Computed values

At the EAM (force field) level, AlCo2Pt2 [C2/m] shows a mean atomic volume of 13 Å3/atom.